ordered CsYS<sub>1.5</sub>Te<sub>0.5</sub> (P3m1, No. 156), -4.5% isotropic strain within the (0001) plane / MACE-MPA-0 (machine-learned potential) / energy difference ΔE with respect to the unstrained lattice: 32.23 meV atom⁻¹ / ⟨σ<sub>∥</sub>⟩ (tension positive): -3.837 GPa
Mg<sub>2</sub>CdSe<sub>2</sub>Te (Cmc2<sub>1</sub>, No. 36), uniaxially strained by -3% along [100] / DFT (PBEsol) / energy difference ΔE with respect to the unstrained lattice: 3.329 meV atom⁻¹ / uniaxial tensile stress (negative in compression): -1.247 GPa
CsRb<sub>2</sub>NbSe<sub>3</sub>Te (Cm, No. 8), uniaxially strained by +1% along [010] / DFT (r2SCAN) / energy difference ΔE with respect to the unstrained lattice: 0.180 meV atom⁻¹ / uniaxial tensile stress (negative in compression): 0.141 GPa
hexagonal diamond Si (P63/mmc), +2% biaxial strain in the (11-20) plane, other dimensions held / DFT (r2SCAN) / energy difference ΔE with respect to the unstrained lattice: 11.96 meV atom⁻¹ / ⟨σ<sub>∥</sub>⟩ (tension positive): 4.557 GPa
Cd<sub>2</sub>Hg<sub>4</sub>STe<sub>5</sub> (P3m1, No. 156), uniaxially strained by +1.5% along [1-100] / r2SCAN+SOC / energy difference ΔE with respect to the unstrained lattice: 0.866 meV atom⁻¹ / uniaxial tensile stress (negative in compression): 0.555 GPa
ordered Mg<sub>0.6</sub>Zn<sub>0.4</sub>Te (I-4m2, No. 119), uniaxially strained by +1.5% along [001] / DFT (LDA) / energy difference ΔE with respect to the unstrained lattice: 0.712 meV atom⁻¹ / uniaxial tensile stress (negative in compression): 0.507 GPa
ordered ZnS<sub>0.6</sub>Se<sub>0.2</sub>Te<sub>0.2</sub> (R3m, No. 160), -1.5% isotropic strain within the (10-10) plane / DFT (PBEsol) / energy difference ΔE with respect to the unstrained lattice: 3.756 meV atom⁻¹ / ⟨σ<sub>∥</sub>⟩ (tension positive): -1.892 GPa
rock-salt MgSe (Fm-3m), -4.5% uniaxial strain along [111], other dimensions held / OFR2 / energy difference ΔE with respect to the unstrained lattice: 17.55 meV atom⁻¹ / uniaxial tensile stress (negative in compression): -6.365 GPa
LaPbSbO<sub>6</sub> (P312, No. 149), +2% isotropic strain within the (11-20) plane / DFT (PBEsol) / energy difference ΔE with respect to the unstrained lattice: 5.655 meV atom⁻¹ / ⟨σ<sub>∥</sub>⟩ (tension positive): 3.008 GPa
BeZnS<sub>2</sub> (P-4m2, No. 115), +1.5% isotropic strain within the (001) plane / DFT (r2SCAN) / energy difference ΔE with respect to the unstrained lattice: 2.823 meV atom⁻¹ / ⟨σ<sub>∥</sub>⟩ (tension positive): 1.867 GPa
β1-Cu<sub>3</sub>Al, uniaxially strained by -1% along [001] / mBEEF (remark: doubtful: the k-mesh, or the interpolation on it, may be too coarse) / energy difference ΔE with respect to the unstrained lattice: 0.127 meV atom⁻¹ / uniaxial tensile stress (negative in compression): 0.003 GPa
ordered Ga<sub>0.2</sub>Al<sub>0.8</sub>P<sub>0.2</sub>Sb<sub>0.8</sub> (R3m, No. 160), +3% biaxial strain in (0001), no Poisson relaxation / DFT (PBEsol) / energy difference ΔE with respect to the unstrained lattice: 19.83 meV atom⁻¹ / ⟨σ<sub>∥</sub>⟩ (tension positive): 3.641 GPa
V2AlC MAX phase (P63/mmc), +4.5% uniaxial strain along [1-100] / PET-MAD-S 1.6 (machine-learned potential) / energy difference ΔE with respect to the unstrained lattice: 19.18 meV atom⁻¹ / uniaxial tensile stress (negative in compression): 11.10 GPa
bismuth selenobromide (BiSeBr) (P2<sub>1</sub>/m, No. 11), +3.38% shear, axes [010] and [100] / rVV10 / energy difference ΔE with respect to the unstrained lattice: 0.903 meV atom⁻¹ / τ: 0.260 GPa
silver phosphate (Ag<sub>3</sub>PO<sub>4</sub>) (P-3m1, No. 164), uniaxially strained by +0.5% along [11-20] / DFT (PBEsol) / energy difference ΔE with respect to the unstrained lattice: 0.068 meV atom⁻¹ / uniaxial tensile stress (negative in compression): 0.322 GPa
aluminum antimonide (AlSb) (P6<sub>3</sub>/mmc, No. 194), +2% biaxial strain in (0001), no Poisson relaxation / hybrid DFT (HSE06) (remark: doubtful) / energy difference ΔE with respect to the unstrained lattice: 8.859 meV atom⁻¹